Computed values

When an aluminum-for-zirconium substitution in rock-salt ZrN (space group Fm-3m) is calculated with RPBE (remark: not checked against measurements), the isotropic principal value of the elastic dipole (positive if it expands the crystal) is -8.2 eV. When Nb at the Σ17 (530)[001] symmetrical tilt grain boundary in body-centred cubic Mo (one solute per 0.87 nm² of boundary area) is calculated with DFT-r2SCAN (remark: not checked against measurements), the free-surface segregation energy from a substitutional site in bulk Mo (negative if bound) (solute at its most stable site on either fracture surface) is -0.20 eV. We ran r²SCAN+rVV10 on one CO molecule on free-standing monolayer h-BN with a triangular nine-atom hole (six B and three N) whose 9 rim atoms each carry one H (in its physisorption well on the way out) and found that its O-C bond length in the molecule is 1.136 Å, its largest displacement of an atom of the sheet is 0.02 Å and its net spin moment is 0.00 μB. We ran r²SCAN+rVV10 on HfF4 adsorbed on amorphous Si3N4 with 4.3 NH2 and 4.3 NH per nm² (coverage 0.86 per nm², intact) (remark: one small patch, and a learned potential made the glass; the surface is metastable, as it has a lower form) and found that its deformation energy of the surface is 0.52 eV, its deformation energy of the adsorbate is 1.23 eV, its interaction energy of the deformed adsorbate and surface is -3.95 eV, its nonlocal dispersion term of the adsorption energy is -0.33 eV, its zero-point energy change on adsorption is 0.02 eV and its highest harmonic wavenumber of the adsorbate is 638 cm-1. When wurtzite GaN co-doped with Li (8.33% of cation sites) and Ta (8.33% of cation sites) (fully relaxed Ga40Li4Ta4N48 supercell, one special quasi-random structure) is calculated with r²SCAN+rVV10 (remark: this method missed its lab check), the optical permittivity perpendicular to c is 5.75 and the optical permittivity along c is 6.08. We ran ωB97M-V//r²SCAN+rVV10 on the reaction O-H* + O-Zr(NEtMe)3* → (O)2Zr(NEtMe)2* + HNEtMe (later ligand exchange; following O-H* + Zr(NEtMe)4 → O-Zr(NEtMe)3* + HNEtMe; the grafted Zr is bonded to one O of the surface) on a-SiO2 surface, OH coverage 4.1 nm⁻² (in-plane supercell area 1.45 nm²) (remark: not checked against measurements; may be largely strain; one patch of a glass that a learned potential made) and found that its reaction energy (to the separated products) is -0.07 eV, its reaction energy (to the adsorbed products, before desorption) is -0.85 eV and its desorption energy of the gaseous product is 0.78 eV. When a single gas-phase pair of neutral Ag and Te atoms (stationary Te atom bombarded by Ag at the stated lab energy, classical treatment, repulsive wall only, lowest state found) is calculated with scalar-relativistic r²SCAN (remark: not checked against measurements), the nuclear stopping cross section (at 185 eV) is 492 eV Å², the nuclear stopping cross section (at 554 eV) is 977 eV Å², the nuclear stopping cross section (at 1845 eV) is 1840 eV Å² and the nuclear stopping cross section (at 5536 eV) is 3000 eV Å². We ran optB88-vdW//r²SCAN+rVV10 on an inhibitor layer of butanethiol (bound by BuSH + NH2* → C4H9S* + NH3) on amorphous Si2N2O (1.7 NH2/nm², 3.4 OH/nm², 3.4 NH/nm²) (in-plane cell area 1.18 nm²) (remark: r2SCAN+rVV10 missed its lab check on layers' densities and losses; another form might fill its gaps; one patch of a glass that a learned potential made; the slab has a lower form; this layer may not form) and found that its reaction energy per added molecule (from 0.8 to 1.7 per nm²) is -0.28 eV. When the gas-phase ion-pair formation e⁻ + InMe(NMe2) → InMe⁺ + NMe2⁻ + e⁻ is calculated with ωB97M-V//ωB97X-D3(BJ) (remark: not checked against measurements), the thermochemical threshold energy at 0 K is 7.96 eV. When adsorbed CH3NH2 on Al/Ni-terminated NiAl(110) is calculated with detailed balance with unit sticking on optB88-vdW//rev-vdW-DF2 (remark: the same calculation in rev-vdW-DF2 missed its lab check on binding energies), the log10 of the desorption rate constant in s⁻¹ (200 °C) is 5.7, the log10 of the desorption rate constant in s⁻¹ (300 °C) is 7.5 and the log10 of the desorption rate constant in s⁻¹ (400 °C) is 8.7. When TiCl4 adsorbed on bare Re(0001) (coverage 0.95 per nm², intact) is calculated with rev-vdW-DF2, the shortest bond from adsorbate Ti to surface Re is 2.58 Å. We ran DFT-r2SCAN on an O atom (bonded to 2 In and 1 Zn at 1.93 to 2.13 Å) in amorphous In-Ga-Zn oxide (In:Ga:Zn = 5:1:6) (defect-free, quenched sample 4) (remark: such values missed their lab check; a learned potential made the glass) and found that its quadrupole coupling C_Q of ¹⁷O is 4.37 MHz and its field-gradient asymmetry η is 0.36.